DFT results

Calculations on the reaction O-H* + ZrCl4 → O-ZrCl3* + HCl (first ligand exchange) on alpha-cristobalite SiO₂ (101) surface, single silanol coverage 4.9 /nm² (1.63 nm² simulation cell) with rev-vdW-DF2//r2SCAN+rVV10 (remark: r2SCAN+rVV10 missed its lab check on barriers; a lower path may exist; the saddle may be that of another motion) yield a transition-state energy relative to the adsorbed state of 0.58 eV, an apparent barrier referenced to separated reactants of -0.36 eV, a reverse activation barrier with an intermediate as starting state of 0.29 eV and an effective energy barrier including the desorption step (largest climb from any state to any later state) of 0.65 eV.